Computed values

Calculations on a lone Ti ad-atom on Al(110) with transition-state theory on RPBE with r²SCAN+rVV10's prefactor (remark: the same calculation in r2SCAN+rVV10 missed its lab check on barriers; the adatom is metastable, as it's lower once it enters or rearranges the surface) yield a Γ_hop per path in the second easiest direction at 25 °C of 1.2e-14 s⁻¹, a Γ_hop per path in the second easiest direction at 100 °C of 2.8e-09 s⁻¹, a Γ_hop per path in the second easiest direction at 250 °C of 0.0038 s⁻¹ and a Γ_hop per path in the second easiest direction at 400 °C of 9.7 s⁻¹. Calculations on a V adatom on bare GaN(10-10) with transition-state theory on PBEsol with r²SCAN+rVV10's prefactor (remark: the same calculation in r2SCAN+rVV10 missed its lab check on barriers; the adatom is metastable, as it's lower once it enters or rearranges the surface; assumes that the spin changes freely along the path; functionals disagree on its spin) yield a Γ_hop per path in the second easiest direction at 25 °C of 2e-30 s⁻¹, a Γ_hop per path in the second easiest direction at 100 °C of 8.7e-22 s⁻¹, a Γ_hop per path in the second easiest direction at 250 °C of 6.1e-12 s⁻¹ and a Γ_hop per path in the second easiest direction at 400 °C of 1.8e-06 s⁻¹. Calculations on a F adatom on bare GaAs(110) with transition-state theory on rev-vdW-DF2 with r²SCAN+rVV10's prefactor (remark: the same calculation in r2SCAN+rVV10 missed its lab check on barriers) yield a Γ_hop per path in the second easiest direction at 25 °C of 1e-10 s⁻¹, a Γ_hop per path in the second easiest direction at 100 °C of 4.1e-06 s⁻¹, a Γ_hop per path in the second easiest direction at 250 °C of 0.73 s⁻¹ and a Γ_hop per path in the second easiest direction at 400 °C of 600 s⁻¹. Calculations on a single Ni adatom on Cu(110) under 1.5% of biaxial tension with transition-state theory on r²SCAN+rVV10 (remark: not checked against measurements; the adatom is metastable, as it's lower once it enters or rearranges the surface) yield a Γ_hop per path in the second easiest direction at 25 °C of 1.1e-12 s⁻¹, a Γ_hop per path in the second easiest direction at 100 °C of 9e-08 s⁻¹, a Γ_hop per path in the second easiest direction at 250 °C of 0.038 s⁻¹ and a Γ_hop per path in the second easiest direction at 400 °C of 50 s⁻¹. Calculations on a lone Mn adatom on bare wurtzite ZnO(10-10) with transition-state theory on r²SCAN+rVV10 (remark: this method missed its lab check on barriers; the search for paths was incomplete; the adatom is metastable, as it's lower once it enters or rearranges the surface) yield a Γ_hop per path in the second easiest direction at 25 °C of 9.8e-13 s⁻¹, a Γ_hop per path in the second easiest direction at 100 °C of 1.2e-07 s⁻¹, a Γ_hop per path in the second easiest direction at 250 °C of 0.071 s⁻¹ and a Γ_hop per path in the second easiest direction at 400 °C of 110 s⁻¹. Calculations on a single Zn adatom on Mo(100) with transition-state theory on PBEsol (remark: the same calculation in r2SCAN+rVV10 missed its lab check on barriers) yield a Γ_hop per path in the second easiest direction at 25 °C of 0.00012 s⁻¹, a Γ_hop per path in the second easiest direction at 100 °C of 0.27 s⁻¹, a Γ_hop per path in the second easiest direction at 250 °C of 1800 s⁻¹ and a Γ_hop per path in the second easiest direction at 400 °C of 240000 s⁻¹. Calculations on a single Mg adatom on Si(100)-(2×1), with one OH and one H on each dimer, and every OH on the same side of the row with transition-state theory on PBEsol (remark: the same calculation in r2SCAN+rVV10 missed its lab check on barriers; the adatom is only metastable, as it can react with the surface; the prefactor is assumed, and may be tenfold off) yield a Γ_hop per path in the second easiest direction at 25 °C of 0.0046 s⁻¹, a Γ_hop per path in the second easiest direction at 100 °C of 6.4 s⁻¹, a Γ_hop per path in the second easiest direction at 250 °C of 26000 s⁻¹ and a Γ_hop per path in the second easiest direction at 400 °C of 2.8e+06 s⁻¹. With transition-state theory on RPBE with PBEsol's prefactor, we obtain for a single Mg adatom on Rh(110) (remark: the same calculation in r2SCAN+rVV10 missed its lab check on barriers) a Γ_hop per path in the second easiest direction at 25 °C of 4.9e-06 s⁻¹, a Γ_hop per path in the second easiest direction at 100 °C of 0.020 s⁻¹, a Γ_hop per path in the second easiest direction at 250 °C of 260 s⁻¹ and a Γ_hop per path in the second easiest direction at 400 °C of 50000 s⁻¹. Calculations on a lone Al ad-atom on W(211) with transition-state theory on RPBE with PBEsol's prefactor (remark: the same calculation in r2SCAN+rVV10 missed its lab check on barriers) yield a Γ_hop per path in the second easiest direction at 25 °C of 2e-14 s⁻¹, a Γ_hop per path in the second easiest direction at 100 °C of 4.3e-09 s⁻¹, a Γ_hop per path in the second easiest direction at 250 °C of 0.0053 s⁻¹ and a Γ_hop per path in the second easiest direction at 400 °C of 13 s⁻¹. With transition-state theory on HSE06//r²SCAN+rVV10 with r²SCAN+rVV10's prefactor, we obtain for an Ag adatom on bare InAs(110) (remark: the same calculation in r2SCAN+rVV10 missed its lab check on barriers) a Γ_hop per path in the second easiest direction at 25 °C of 5.0 s⁻¹, a Γ_hop per path in the second easiest direction at 100 °C of 990 s⁻¹, a Γ_hop per path in the second easiest direction at 250 °C of 410000 s⁻¹ and a Γ_hop per path in the second easiest direction at 400 °C of 1.2e+07 s⁻¹.